With PET-MAD-S 1.6 (machine-learned potential), we obtain for Cs₃KAu₂AsP in Pm an incompressibility of 19 GPa.